Calculated properties

We ran transition-state theory on r²SCAN+rVV10 on the reaction Hf(NMe2)4 → C8H23HfN4* + H* (by C-H scission, on the surface's metal atoms; Hf(NMe2)4 = tetrakis(dimethylamido)hafnium) at a full inhibitor layer of butanethiol (bound by BuSH → C4H9S* + ½ H2; 5.6 per nm²), less one molecule per cell, on pristine TiN(100) (1.78 nm² surface unit cell, gas-phase pressure of 10 Pa) (remark: not checked against measurements; from a constrained structure, not a true saddle; its electronic state is in doubt; the final products' energy is unknown; the reference layer relaxed to a lower form; with estimated vibrations) and found that its log10 of the net rate per site in s⁻¹, ignoring competing reactions (150 °C) is -39.5, its log10 of the net rate per site in s⁻¹, ignoring competing reactions (250 °C) is -33.4 and its log10 of the net rate per site in s⁻¹, ignoring competing reactions (350 °C) is -29.2. When the reaction Ru(PhEt)(Et-chd) → Ru(PhEt)* + Et-chd (Ru(PhEt)(Et-chd) = (1-ethyl-1,4-cyclohexadiene)(ethylbenzene)ruthenium) at a full inhibitor layer of acetic acid (bound by AcOH + NH2* → C2H3O2* + NH3; 4.3 per nm²) on amorphous Si$_{3}$N$_{4}$ with 4.3 NH$_{2}$ and 4.3 NH per 100 Å² of surface (1.16 nm² surface unit cell, gas-phase pressure of 10 Pa) is calculated with transition-state theory on rev-vdW-DF2//r²SCAN+rVV10 (remark: not checked against measurements; a spectator ligand has slipped on or left its metal; crowded by its periodic images; from a constrained structure, not a true saddle; its edge-sharing tetrahedra may be unusually reactive; one patch of a glass that a learned potential made; the products lie above the transition state; the separated products may be too high; the slab has a lower form; with estimated vibrations), the log10 of the net rate per site in s⁻¹, ignoring competing reactions (150 °C) is -24.6, the log10 of the net rate per site in s⁻¹, ignoring competing reactions (250 °C) is -19.8 and the log10 of the net rate per site in s⁻¹, ignoring competing reactions (350 °C) is -16.5. When the reaction Ru(C5H5)(CO)2* + H2 → RuH(CO)2* + CpH on amorphous SiO2 with 4.1 OH per nm², carrying the product of O-H* + RuCpEt(CO)2 → O-Ru(C5H5)(CO)2* + C2H6 (1.45 nm² surface unit cell, gas-phase pressure of 10 Pa) is calculated with transition-state theory on HSE06-D3(BJ)//r²SCAN+rVV10 (remark: not checked against measurements; one patch of a glass that a learned potential made; other bonds change too; the precursor's own reaction is doubtful; the slab has a lower form; with estimated vibrations), the log10 of the net rate per site in s⁻¹, ignoring competing reactions (150 °C) is -18.5, the log10 of the net rate per site in s⁻¹, ignoring competing reactions (250 °C) is -14.3, the log10 of the net rate per site in s⁻¹, ignoring competing reactions (350 °C) is -11.4 and the log10 of the net rate per site in s⁻¹, ignoring competing reactions (450 °C) is -9.3. We ran transition-state theory on HSE06-D3(BJ)//r²SCAN+rVV10 on the reaction [C5HF6O2]* + Mo(CO)6 → [C5HF6O2]Mo(CO)5* + CO at a full inhibitor layer of hexafluoroacetylacetone (enol) (bound by Hhfac + OH* → C5HO2F6* + H2O; 2.7 per nm²), less one molecule per cell, on amorphous Al$_{2}$O$_{3}$ with 7.2×10¹⁴ OH/cm² (1.11 nm² surface unit cell, gas-phase pressure of 10 Pa) (remark: not checked against measurements; one patch of a glass that a learned potential made; the slab has a lower form; with estimated vibrations) and found that its log10 of the net rate per site in s⁻¹, ignoring competing reactions (150 °C) is -18.8, its log10 of the net rate per site in s⁻¹, ignoring competing reactions (250 °C) is -15.3 and its log10 of the net rate per site in s⁻¹, ignoring competing reactions (350 °C) is -12.8. We ran transition-state theory on r²SCAN+rVV10 on the reaction HfCp2Me2 → Hf(C5H5)2Me* + Me* (HfCp2Me2 = bis(cyclopentadienyl)dimethylhafnium) on amorphous HfO2 with 6.7 OH per nm² (1.19 nm² cell, gas at 10 Pa) (remark: this method missed its lab check on sticking probabilities; a lower path may exist; one patch of a glass that a learned potential made; the product can fall back, so it assumes a further step that takes 1 s; with estimated vibrations) and found that its log10 of the net rate per site in s⁻¹, ignoring competing reactions (150 °C) is -4.5, its log10 of the net rate per site in s⁻¹, ignoring competing reactions (250 °C) is -6.1, its log10 of the net rate per site in s⁻¹, ignoring competing reactions (350 °C) is -7.6 and its log10 of the net rate per site in s⁻¹, ignoring competing reactions (450 °C) is -8.7. When the reaction [CHO2]* + HfCp(NMe2)3 → NMe2* + [CHO2]Hf(C5H5)(NMe2)2* (HfCp(NMe2)3 = (cyclopentadienyl)tris(dimethylamido)hafnium) at a full inhibitor layer of HCOOH (bound by HCOOH → CHO2* + ½ H2; 7.4 per nm²), less one molecule per cell, on bare tungsten(110) (1.48 nm² surface unit cell, gas-phase pressure of 10 Pa) is calculated with transition-state theory on optB88-vdW//r²SCAN+rVV10 (remark: not checked against measurements; an unconfirmed saddle; with estimated vibrations), the log10 of the net rate per site in s⁻¹, ignoring competing reactions (150 °C) is -26.0, the log10 of the net rate per site in s⁻¹, ignoring competing reactions (250 °C) is -22.4 and the log10 of the net rate per site in s⁻¹, ignoring competing reactions (350 °C) is -19.9. We ran transition-state theory on r²SCAN+rVV10 on the reaction HfCp2Cl2 → C10H9Cl2Hf* + H* (by C-H scission; HfCp2Cl2 = dichlorobis(cyclopentadienyl)hafnium) at a full inhibitor layer of butanethiol (bound by BuSH → C4H9S* + ½ H2; 5.7 per nm²) on bare ruthenium(0001) (1.57 nm² surface unit cell, gas-phase pressure of 10 Pa) (remark: not checked against measurements; a surface atom is drawn up, over an unknown barrier; from a constrained structure, not a true saddle; the final products' energy is unknown; the inhibitors move aside, over an unknown barrier; with estimated vibrations) and found that its log10 of the net rate per site in s⁻¹, ignoring competing reactions (150 °C) is -76.2, its log10 of the net rate per site in s⁻¹, ignoring competing reactions (250 °C) is -62.0 and its log10 of the net rate per site in s⁻¹, ignoring competing reactions (350 °C) is -52.3. We ran transition-state theory on optB88-vdW//r²SCAN+rVV10 on the reaction HfCp(NMe2)3 → Hf(C5H5)(NMe2)2* + NMe2* (HfCp(NMe2)3 = (cyclopentadienyl)tris(dimethylamido)hafnium) at a full inhibitor layer of hexafluoroacetylacetone (enol) (bound by Hhfac → C5HO2F6* + ½ H2; 2.7 per nm²), less one molecule per cell, on bare Cu(111) (1.48 nm² cell, gas at 10 Pa) (remark: not checked against measurements; an unconfirmed saddle; the inhibitors move aside, over an unknown barrier; the product can fall back, so it assumes a further step that takes 1 s; with estimated vibrations) and found that its log10 of the net rate per site in s⁻¹, ignoring competing reactions (150 °C) is -16.8, its log10 of the net rate per site in s⁻¹, ignoring competing reactions (250 °C) is -16.3 and its log10 of the net rate per site in s⁻¹, ignoring competing reactions (350 °C) is -16.4.